Calculated properties

Compound, Symmetry, Case, Functional, Remark, ΔE_sub [eV]
In₃Ga₅P₂As₆, "P1, triclinic", "Pb_Ga (site 1 of 5), 1/10 substitution", LDA, doubtful: it includes the strain energy of another functional's geometry, 1.43
2H-TaSe2, P63/mmc, "Te substituting for Ta, 1 in 8", PET-MAD-S 1.6 (machine-learned potential), doubtful: it includes the strain energy of another functional's geometry, 4.12
VRh3Ga2, P4/mmm, "Zn substituting for Ga, 1 in 8", PBEsol, -, 0.33
TiNiAg, I4mm, "Au substituting for Ni, 1 in 9", r²SCAN+rVV10, -, 0.02
Cu3TeS3F, R3m, "Al substituting for Te, 1 in 4", PET-OMat-S+D3(BJ) (machine-learned potential), -, -3.18
delta-Al₃Ni₂, -, "Ru_Ni, 1/12 substitution", PET-OMat-S (machine-learned potential), -, 0.55
epsilon-TiO, -, "Lu_Ti (3-fold site), 1/18 substitution", r²SCAN, -, 0.28
CdZn₃Se₃Te, "R3m, rhombohedral", "In_Cd, 1/4 substitution", r²SCAN, -, 1.24
Ta₂W₄Mo, "R3̄m, rhombohedral", "Re_W (next to 3 Mo, 4 Ta and 7 W), 1/16 substitution", PET-OMat-S (machine-learned potential), -, -0.43
Y6Ge2SbSe3, P-1, "I substituting for Se (site 2 of 2), 1 in 12", r²SCAN, -, 1.89
Sr2ZrGeO6, Fm-3m, "Sb substituting for Ge, 1 in 4", PBEsol, -, 3.72
GaAl₅Sb₆, "R3, rhombohedral", "Sn_Ga, 1/4 substitution", optB88-vdW, doubtful: it includes the strain energy of another functional's geometry, 0.95
enargite-type Cu₃SbS₄, -, "Pb_Cu (site 1 of 2), 1/12 substitution", r²SCAN+rVV10, doubtful: it includes the strain energy of another functional's geometry, 0.48
Ti₆PdIn, "Pm3̄, cubic", "Au_Pd, 1/4 substitution", PBEsol, -, -0.27
BaIrPdIn2, Cmme, "Zn substituting for In (5-fold site), 1 in 12", PET-OMat-S (machine-learned potential), -, 0.08
Sn5Te6, C2/m, "P substituting for Te (site 1 of 2), 1 in 18", r²SCAN, -, 0.99
Sr₂Pd₄ZnSi₃, "P4̄m2, tetragonal", "Sb_Si (4-fold site), 1/12 substitution", rev-vdW-DF2, doubtful: it includes the strain energy of another functional's geometry, -0.29
PdNiGe, "P31m, trigonal", "Ga_Ge (next to 6 Ni and 3 Pd), 1/9 substitution", LDA, doubtful: it includes the strain energy of another functional's geometry, 0.23
CaPd₂Sb, "Pnma, orthorhombic", "Sr_Ca, 1/8 substitution", PBEsol, -, 0.06
YScN₂, "Pmm2, orthorhombic", "C_N (site 6 of 8), 1/16 substitution", SOGGA, doubtful, 4.19
half-Heusler TiPtGe, -, "Ru_Ti, 1/8 substitution", vdW-DF2, doubtful: it includes the strain energy of another functional's geometry, 3.66
Li7TaO6, R3, "Al substituting for Li (site 1 of 3), 1 in 14", HSE06, doubtful: it includes the strain energy of another functional's geometry, 3.50
BeAg2GeSe4, I-4, "Bi substituting for Se, 1 in 16", r²SCAN, -, 2.10
Sr₃Lu₄O₉, "R3, rhombohedral", "Ti_Lu (site 3 of 4), 1/8 substitution", PBEsol, -, 2.20
NbMo7, P4/mmm, "W substituting for Mo (site 1 of 4), 1 in 28", PET-OMat-S (machine-learned potential), -, -0.05
MgBeSi₂P₄, "I4̄, tetragonal", "Au_Mg, 1/4 substitution", GAM, -, 1.11
Y₃BiO₇, "Cmcm, orthorhombic", "S_O (site 3 of 4), 1/28 substitution", SevenNet-0 (machine-learned potential), -, 2.94
CdZn₃Se₂Te₂, "Pmm2, orthorhombic", "As_Se (next to 4 Zn), 1/8 substitution", HSE06, -, 2.30
Cd₃Zn₄Te₇, "P1, triclinic", "Sb_Te (site 3 of 7), 1/14 substitution", PBEsol, -, 1.42
YPt₄GaAl₂, "R3̄m, rhombohedral", "Pb_Ga, 1/4 substitution", r²SCAN, -, 3.08
TiMo2TaSi4, Pmm2, "V substituting for Mo (next to 2 Mo, 6 Si and 4 Ta), 1 in 8", rev-vdW-DF2, -, -0.24
Ta₂Si, "I4/mcm, tetragonal", "In_Si, 1/8 substitution", HSE06, doubtful: it includes the strain energy of another functional's geometry, 3.52